DFT results

According to r2SCAN, MgHgTe2 (R3m) has a cell volume per atom of 34.6 A^3/atom. According to r2SCAN, CeTi4N6 (Cmcm) has a cell volume per atom of 10.6 A^3/atom. At the the study of a defect in DD-RSH-CAM (in r2SCAN+rVV10's lattice) level, Cu on the Ge site in Ag2GeTe2Se (Cmc21) shows a DD-RSH-CAM donor ionization energy of 0.82 eV, a defect acceptor ionization energy EA − EV from DD-RSH-CAM of 0.52 eV and a DD-RSH-CAM energy separation between the deepest defect level and the nearer of the VBM and CBM of 0.32 eV. According to r2SCAN, a neutral O-site vacancy in breyite (CaSiO3) (P-1) (O-rich) has a formation enthalpy of 5.84 eV. According to HSE06, InSiO3 (P-31m) has a computed electronic band gap of 4.37 eV. At the HSE06 level, ZrSe3 (P21/m) shows a free-standing single-layer band gap calculated with the HSE06 hybrid functional of 0.91 eV. At the DD-r2SCANH with spin-orbit coupling level, FeSi-type RuSi (P213) shows a DD-r²SCANH direct–fundamental gap difference Eg,dir − Eg of 0.10 eV. According to the study of a defect (r2SCAN, against HSE06's band edges, with one trapped carrier's self-interaction removed), a Br interstitial defect in scheelite ErVO4 has a mid-gap defect formation energy in the most favourable chemical-potential limit of 6.63 eV and an interstitial formation energy at mid-gap (elemental reference) of 5.55 eV. At the r2SCAN level, AgCuHgSnTe4 (I-4) shows a ρ_calc of 6.48 g/cm^3, an energy relative to competing phases of -2 meV atom⁻¹ and a cohesive energy per atom of 2.63 eV atom⁻¹. At the r2SCAN level, Th2Fe2Ge2N (C2/m) shows a ρ_calc of 9.78 g/cm^3, an energy relative to competing phases of 121 meV atom⁻¹, a cohesive energy per atom of 5.55 eV atom⁻¹ and a DOS at the Fermi level of 0.48 per eV per atom. At the r2SCAN+rVV10 level, Bi24ZrSb7Se48 (P1) shows a cell volume per atom of 28.9 A^3/atom. According to r2SCAN+rVV10, RhCu2 (P-3m1) has a cell volume per atom of 12.3 A^3/atom.